Calculated properties

Q: What does PET-OMAD-S (machine-learned potential) give for the neutral tungsten vacancy in Ru$_4$WTi$_5$ (P4/mmm) (40-atom host supercell, chemical potentials taken from the elemental phases)?
A: The E$_{form}$ is 1.8 eV.

Q: What does DFT (r2SCAN) give for the Ru$_2$GeSi (001) surface (P2$_1$) (9.5 Å thick layer)?
A: The mean nearest-neighbour distance is 2.398 angstrom, the height difference between the highest and lowest nuclei in the film is 8.646 angstrom and the min. internuclear distance is 2.324 angstrom.

Q: What does DFT (r2SCAN) give for Tl2CrFI3 (Immm)?
A: The mean density of states in a window of roughly ±0.4 eV centred on E$_F$ is 0.123 states/eV per atom, the spin polarization near E$_F$ is 99.00 % and the largest atomic spin magnetic moment is 3.316 μ_B.

Task: estimate the HISS result for the CeBr$_3$ (10$\bar{1}$0) surface (P6$_3$/m) (13.8 Å thick layer).
Answer: magnetic moment 0.2 μB/atom

Task: estimate the r2SCAN+rVV10 result for Cd substituting for Cu in Cu2O3 (Fdd2) (1 in 12).
Answer: energy of substitution 0.1 eV

Task: estimate the DFT (LDA) result for the AlLa$_2$Mg (110) surface (P4/mmm) (5.3 Å thick layer).
Answer: mean density of states in a window of roughly ±0.2 eV centred on E$_F$ 0.979 states/eV per atom

Task: estimate the TPSS result for antimony on the selenium site (site 2 of 2) in Pb$_2$SeTe (P2/m) (1 out of 6) (remark: doubtful: it includes the strain energy of another functional's geometry).
Answer: energy of substitution 1.8 eV

Q: What does rVV10 give for SbTeCl (P3m1)?
A: The harmonic average of the effective mass of holes over crystal directions is 0.444 m_0.

Task: estimate the DFT-PBEsol result for Ga substituting for Pt (site 1 of 2) in D024 TiPt3 (P63/mmc) (1 in 24).
Answer: mean density of states in a window of roughly ±0.4 eV centred on E$_F$ 0.654 states/eV per atom

Task: estimate the BEEF-vdW result for SnCdCl$_6$ (R$\bar{3}$) (remark: doubtful: it includes the strain energy of another functional's geometry).
Answer: E$_f$ -1.1 eV per atom

Task: estimate the DFT (r2SCAN) result for Sn substituting for P in BaAuP (P63/mmc) (12.5% Sn).
Answer: a-axis lattice constant 4.455 angstrom, c-axis length 9.269 angstrom, mean distance between the dopant and its 3 nearest neighbours 2.706 angstrom and volume change per atom 2.973 %

Q: What does hybrid DFT (HSE06) give for neutral lithium in an interstitial position in Al$_2$In$_3$NP$_4$ (Cm) (30-atom host supercell, chemical potentials taken from the elemental phases) (remark: doubtful: it includes the strain energy of another functional's geometry)?
A: The E$_{form}$ is 0.1 eV.

Q: What does hybrid DFT (HSE06) give for In$_2$BiAg$_2$Au$_3$ (Fmmm) (remark: doubtful: the cell and its end members may not have kept one structure)?
A: The ΔE$_{mix}$ vs. Pmmm Au$_3$Ag$_3$In$_2$ and Pmmm Au$_3$Bi$_3$In$_2$ is 28.75 meV/atom.

Q: What does DFT (r2SCAN) give for the VTiO$_4$ (100) surface (I4$_1$md) (9.7 Å thick layer)?
A: The magnetic moment is 0.2 μB/atom.

Q: What does hybrid DFT (HSE06) give for Cu$_2$AgAlNi$_{12}$ (P$\bar{1}$)?
A: The mean density of states in a window of roughly ±0.4 eV centred on E$_F$ is 0.296 states/eV per atom, the spin polarization near E$_F$ is -28.04 % and the largest atomic spin magnetic moment is 0.974 μ_B.

Q: What does DFT-PBEsol give for Bi$_8$Zn$_3$La$_4$ (Fmm2)?
A: The a-axis lattice constant is 9.190 angstrom, the b lattice parameter is 9.190 angstrom and the c-axis length is 20.05 angstrom.